Calculations on potassium manganese trichloride(101) surface in P4/mbm (film 8.1 angstroms in thickness) with r2SCAN (remark: not the ground state) yield an ionization energy of 6.9 eV. With PBEsol, we obtain for ordered SrSe0.8Te0.2 in I4/m a lowest q = 0 optical phonon frequency ν_opt (minus sign if imaginary) of 62.70 cm-1. Calculations on Te-site Bi in CdGa2Se2Te2 in C2 (1 of 10 replaced) with revM11 yield a calculated maximum bandgap in the neighbourhood of the Fermi energy of 5.286 eV, a calculated ε(lowest unoccupied) − ε(highest occupied) of 5.286 eV, a total spin moment ms of the cell of 1 μB and a maximum spin magnetic moment on a single atom of 0.382 μB. Calculations on Cd substituting for Si (site 2 of 2) in 4H-SiC in P63mc (1 in 16) with HSE06 yield a total spin moment ms of the cell of 0.000 μB and a maximum spin magnetic moment on a single atom of 0.000 μB. With HSE06, we obtain for the (100) surface of Cd5Se3Te2 in I-4m2 (8.8 Å film) an E_surf of 0.3 J/m^2. Calculations on the (010) surface of YRhGa in Pnma (8.5 Å film) with HISS yield a workfunction of 3.8 eV. Calculations on Sn-site Ge in Au7AgIn2Sn2 in C2/m (1 of 4 replaced) with MACE-MPA-0 (machine-learned potential) yield a substitution energy E_sub of 0.6 eV. Calculations on Pt5Cu3 in R-3m with rMS-RPBEl yield an electronic DOS in a window of about ±0.4 eV centered on the Fermi energy of 0.776 states/eV per atom. Calculations on a neutral Zr antisite on the Rh site in ZrRhAs in F-43m (24-atom host supercell) with AM05 (remark: doubtful: the moment doesn't fit the electron count, so bands are partly filled on this k-mesh) yield a total spin moment ms of the cell of 2.36 μB and a maximum spin magnetic moment on a single atom of 0.427 μB. With PET-MAD-S 1.6 (machine-learned potential), we obtain for Zn-site Cd (next to 5 Ir, 1 Sr and 4 Zn) in SrIr5Zn7 in C2 (1 of 14 replaced) a substitution energy E_sub of 0.6 eV. With PBEsol, we obtain for Sr2Ca2La4In7Sn in Cm (mid pair) an electronic DOS in a window of about ±0.4 eV centered on the Fermi energy of 0.686 states/eV per atom and a defect pairing energy (negative when pairing is favourable) of 0.075 eV. With HSE06, we obtain for Nb-site Sb in A15 triniobium germanide (1 of 24 replaced) (remark: doubtful: it includes the strain energy of another functional's geometry) a substitution energy E_sub of -0.1 eV. Calculations on Zn12Sb5As3O24 in P1 with SevenNet-0+D3(BJ) (machine-learned potential) yield a volume per atom of 16 Å³ per atom. With PBEsol, we obtain for Ge-site Sn in CoNi3GeSi3 in R3 (1 of 4 replaced) a substitution energy E_sub of 1.0 eV. Calculations on Cu substituting for Co (site 1 of 2) in Co3B2O6 in Pnnm (1 in 12) with HSE06 (remark: not the ground state) yield a calculated maximum bandgap in the neighbourhood of the Fermi energy of 2.860 eV, a calculated ε(lowest unoccupied) − ε(highest occupied) of 2.860 eV, a total spin moment ms of the cell of 34 μB and a maximum spin magnetic moment on a single atom of 2.717 μB. With HSE06, we obtain for a sheet of MnNiS4 a maximum spin magnetic moment on a single atom of 3.336 μB.